La<sub>4</sub>CoSn<sub>8</sub> (space group Pmm2, no. 25) / DFT (r2SCAN) / E<sub>f</sub> -0.65 eV atom⁻¹
Ba<sub>24</sub>Sr<sub>11</sub>YbO<sub>36</sub> (space group Pmm2, no. 25) / DFT (r2SCAN) / volume per atom 19.8 Å^3/atom
MoBr<sub>2</sub>Cl (space group Pmmn, no. 59) / r2SCAN+U+rVV10 / G-modulus 5 GPa / Young's modulus E 14 GPa
Pr<sub>3</sub>CuSi<sub>2</sub> (space group Pnma, no. 62), compare: elements / DFT (LDA) (remark: 4f levels left out) / volume in the local-density approximation 23.15 Å^3/atom / energy of formation ΔE<sub>f</sub> (DFT-LDA) -0.560 eV atom⁻¹
ordered Zr<sub>0.25</sub>Ti<sub>0.75</sub>N (space group Cmmm, no. 65) / DFT (r2SCAN) / net spin moment 0.00 μB/atom
CdAlSbTe (space group R3m, no. 160) / a search for surface states (r2SCAN) / theoretical energy depth to which empty surface states extend into the bandgap 0.00 eV / theoretical intrusion of filled surface bands into the bulk gap 0.00 eV / theoretical energy range of the band gap covered by surface states 0.00 eV
Ag<sub>3</sub>Bi<sub>8</sub>S<sub>13</sub> (space group C2/m, no. 12) / r2SCAN+rVV10 / E<sub>f</sub> -0.36 eV atom⁻¹
chromium(VI) oxide (space group Ama2, no. 40) / DFT (r2SCAN) / volumetric mass density 2.82 g/cc / energy relative to competing phases 38 meV/atom / cohesive energy of the solid 4.64 eV atom⁻¹; vs expt.: density = 2.81 g/cm³ (orthorhombic), cohesive energy = 1733.6 kJ/mol (298.15 K, atomisation enthalpy at 298 K)
strontium orthoarsenate (space group R-3m, no. 166) / r2SCAN+rVV10 / G-modulus 48 GPa / Young's modulus E 124 GPa
UPtAl (space group P-62m), face: (0 0 1) / DFT (r2SCAN) / E<sub>surf</sub> of the energetically most favourable (001) termination 1.60 J m⁻² / work function of the most stable (001) termination 3.10 eV
Cd<sub>2</sub>MnTeO<sub>6</sub> (space group P2<sub>1</sub>/c, no. 14) / hybrid DFT (HSE06) / E<sub>f</sub> -1.30 eV atom⁻¹
YPt4In4 (space group P63/mmc), (0001) surface / RPBE / DFT (RPBE) adsorption energy for H* -0.01 eV / *CO adsorption energy ΔE from RPBE -0.607 eV / RPBE ΔΔE_ads (H − CO) 0.60 eV
hcp Ni (space group P63/mmc) / DFT (r2SCAN) / E<sub>f</sub> 0.05 eV atom⁻¹
Ru<sub>2</sub>Ir (space group Cmcm, no. 63), (130) surface / r2SCAN+rVV10 / E<sub>surf</sub> 3.58 J m⁻²
CaSnF<sub>6</sub> (space group R-3, no. 148) / r2SCAN+rVV10 / net spin moment 0.00 μB/atom
TaW<sub>8</sub> (space group I4/mmm, no. 139) / DFT (r2SCAN) / G-modulus 149 GPa / Young's modulus E 384 GPa
Ba<sub>2</sub>CdSe<sub>3</sub> (space group Pnma, no. 62) / r2SCAN+rVV10 / G-modulus 22 GPa / Young's modulus E 57 GPa
B19 MoIr (space group Pmma), (100) surface / the study of adsorption in HSE06+D4 (starting from r2SCAN's structures) / CO adsorption energy (HSE06+D4) -2.44 eV
ZrCr<sub>5</sub>P<sub>3</sub> (space group P2<sub>1</sub>/m, no. 11) / DFT (r2SCAN) (remark: the magnetic order is undecided) / net spin moment 0.00 μB/atom
NbNi<sub>2</sub>Ir (space group Cmcm, no. 63), v<sub>Nb</sub><sup>×</sup> center / r2SCAN with the RPA's correction / RPA-corrected niobium vacancy formation energy 3.75 eV
post-perovskite magnesium metagermanate (space group Cmcm, no. 63), (011) surface / DFT (r2SCAN) / E<sub>surf</sub> 1.22 J m⁻²
RbAg<sub>6</sub>Te<sub>2</sub> (space group P4/mmm, no. 123), (001) surface / r2SCAN+rVV10 / work function φ 2.20 eV
sarcopside-type nickel(II) phosphate / r2SCAN+U / G-modulus 63 GPa / Young's modulus E 160 GPa
ScV<sub>2</sub>O<sub>6</sub> (space group Pc, no. 7) / r2SCAN+U / volumetric mass density 4.17 g/cc / energy relative to competing phases 92 meV/atom